Computed values

| Compound | Symmetry | Functional | Mean atomic volume [Å³/atom] |
|---|---|---|---|
| CdAlBiTe | R3m, rhombohedral | B3LYP | 35.1 |